First-principles data

silicon carbide in P6$_{3}$mc, hexagonal, P_C at the (4,1) SF on (0001), charge state +1 in 4H, measured from its bulk cubic site on whichever side of the polar fault is lower in energy, Zhdanov numbers listed towards the Si-terminated face; r²SCAN (VASP) (remark: not checked against measurements; uncertain by about 0.005 eV from the potential step across the fault); site energy at 0.3 Å from the fault center toward the anion face (cubic stacking) 0.098 eV; E$_{seg}$ (cubic stacking, 2.2 Å from the fault midplane toward the cation face) 0.157 eV; site energy at 2.8 Å from the fault center toward the anion face (cubic stacking) 0.005 eV; site energy at 4.7 Å from the fault center toward the cation face (hexagonal stacking) 0.137 eV; relative energy of the site in a hexagonally stacked layer 10.4 Å from the fault centre towards the anion-terminated face 0.010 eV